When Ba5Co5O14 in P-3m1 is calculated with r²SCAN, the crystal density is 6.13 g/cm3, the decomposition energy (negative if stable) is -3 meV/atom and the cohesive energy per atom is 5.13 eV atom⁻¹.
We ran r²SCAN on the (112) surface of Tb-Hf-Al compound Tb$_2$HfAl$_9$ in P4/mmm and found that its E$_{vac}$ − E$_F$ is 4.02 eV.
We ran r2SCAN+rVV10 on the Ta-Mn-Al compound Ta$_2$MnAl$_3$ in R$\bar{3}$m and found that its mean formation energy of a set of vacancies is 2.24 eV.
When bismuth cadmium vanadium oxide (BiCd$_2$VO$_6$) in Cmc2$_1$ is calculated with r²SCAN, the formation enthalpy is -1.81 eV atom⁻¹.
When orthorhombic YF$_3$ in Pnma (start: r²SCAN) is calculated with GW (G0W0 from r2SCAN), the calculated bandgap energy is 12.26 eV.
When the (10$\bar{1}$1) surface of magnesium cobalt silicide (Mg$_2$Co$_3$Si) in R$\bar{3}$m is calculated with r²SCAN, the E$_{surf}$ is 1.85 J/m^2.
When rubidium indium oxide (RbInO) in C2/m is calculated with r2SCAN+rVV10, the magnetic moment is 0.00 μB per atom.
When magnesium nickel manganese oxide (Mg$_3$Ni$_3$MnO$_8$) in R$\bar{3}$m is calculated with r2SCAN+U, the cell volume per atom is 9.7 A^3/atom.